Computed values

cubic Fe7Ga [Fm-3m] / HSE06 / V/N 12.8 A^3/atom
trigonal BaRh2O6 [P-31m] / MACE-MPA-0 (machine-learned potential) (remark: without LO-TO splitting) / highest Γ-point phonon frequency 578 cm^-1
rhombohedral In3Ga2P3Sb2 [R3m], uniaxial strain ∥ [1-100]: +2% / PBEsol / softest optical mode frequency at q = 0 (negative if unstable) 24.64 cm^-1
tetragonal VPd2Zn [P4/mmm], in the VPd2Au lattice / BLYP / average DOS within approximately ±0.2 eV of the Fermi level 0.747 states/eV per atom / ⟨vF⟩ 3.614 10⁵ m/s
tetragonal Mg2YZn3 [P4/mmm] / PET-MAD-S 1.6 (machine-learned potential) / bulk modulus B 56 GPa
tetragonal YSc2InN [P4/mmm], +1.5% axial strain along [110] at fixed cross-section / HSE06 / calculated band-gap energy 0.00 eV
orthorhombic Mo2SbP [Pmn21] / r2SCAN / crystal density 8.402 g/cc / average distance from each atom to its closest neighbor 2.526 Å / lattice constant a 3.376 Å / lattice constant b 6.211 Å / length of lattice vector c 6.497 Å / avg. NN distance at the Sb site (8 neighbors) 2.837 Å
Sc4BS3 [Cmmm] / PET-MAD-S 1.6 (machine-learned potential) / formation energy from the elements -1.80 eV per atom
AuZn3 [Pm-3m], on the lattice of AuNi3 / PET-OMat-S (machine-learned potential) (remark: without LO-TO splitting) / highest Γ-point phonon frequency 267 cm^-1
Mo3Cu [Cmmm] / r2SCAN / V/N 14.7 A^3/atom
tetragonal Na2LiSbS4 [P-42m] / r2SCAN+rVV10 / formation energy from the elements -0.90 eV per atom
tetragonal Nb2SiGeSe2 [P-4m2] / rVV10 / calculated band-gap energy 0.00 eV
Zr4Cu3PdAl4 [P2/m] / SevenNet-l3i5 (machine-learned potential) / formation energy from the elements -0.51 eV per atom
monoclinic Na2Li2Zn2SeS3 [Cm] / r2SCAN / me* 0.22 m_e
cubic Mn3Pb [Fm-3m] / LDA (remark: not the ground state) / total magnetic moment per atom 2.50 μ_B/atom
triclinic HgIn2SeTe3 [P1] / PET-OMat-S (machine-learned potential) (remark: without LO-TO splitting) / highest Γ-point phonon frequency 181 cm^-1